Calculated properties

* TlScSnCl₆ (space group P312, No. 149): r2SCAN+rVV10 electric field gradient Vzz at Sn 2.30 ×10²¹ V/m², electric field gradient asymmetry η at the tin nucleus 0.00, electric field gradient Vzz at Cl -5.92 ×10²¹ V/m², electric field gradient asymmetry η at the chlorine nucleus 0.25, abs(CQ) for Cl 11.7 MHz, max. NQR freq. (Cl) 5.91 MHz
* RhBrCl₂ (space group C2/m, No. 12): r2SCAN+rVV10 shifted to the HSE06 gap RI (long-wavelength limit) 2.35, ion-clamped dielectric constant 5.51, RI at 589 nm 2.52, Δn (long-wavelength limit) 0.219, Δn at 589 nm 0.280, Abbe number 8.6
* Bi₅Os₂O₁₂ (space group C2/m, No. 12): hybrid DFT (HSE06) calculated VBM–CBM gap 0.9 eV
* Cs₃Rb₃AlF₈ (space group R-3m, No. 166): DFT (r2SCAN) cesium 5p occupation number per atom 5.9, occupied Cs 5p band center relative to the Fermi level -10.87 eV, rubidium 4p occupation number per atom 6.0, occupied Rb 4p band center relative to the Fermi level -13.26 eV, aluminum 3p occupation number per atom 0.5, occupied Al 3p band center relative to the Fermi level -8.26 eV